HSE06 run on substrate-free 1L 2H-MoSe2 with one Sn adatom (remark: such sites, shapes and spins missed their lab check) finished: height of the Sn atom above the sheet's outer atomic plane (charge +1) = 2.24 Å, Bader charge of the Sn atom (charge +1) = 0.70 e, net spin moment (charge 0) = 2 μB, distance from the Sn atom to its nearest neighbour, Se (charge 0) = 2.68 Å, height of the Sn atom above the sheet's outer atomic plane (charge 0) = 2.65 Å, Bader charge of the Sn atom (charge 0) = 0.23 e